r²SCAN run on La₃Ir₃Sb₄ (space group I-43d, No. 220) finished: reflectivity (450 nm) = 40 %, reflectivity (550 nm) = 42 %, reflectivity (633 nm) = 36 %, reflectivity (650 nm) = 38 %
r2SCAN+rVV10 run on MnAuTe2 (space group P21/m) finished: ρλ along the worst axis = 963 ×10⁻¹⁶ Ω m²
r²SCAN run on La₂Ir₄SbAs₃ (space group P-4m2, No. 115) finished: interband ε2 at 3 eV = 12, interband ε2 at 5 eV = 9.8
r2SCAN+rVV10 run on CsDy₂Ag₃Te₅ (space group Cmcm, No. 63) finished: average electron effective mass = 0.56 m_e